optB86b-vdW run on a parallel bilayer of InSe midway between AbbA BccB and AbbA CaaC stacking, under a vertical pressure of 0.5 GPa, sites lettered from the bottom, anions in capitals (remark: not checked against measurements; sensitive to the choice of valence shells) finished: energy (enthalpy) relative to AbbA BccB stacking = 26.04 meV per unit cell, interlayer separation measured between the facing planes of atoms = 3.051 angstrom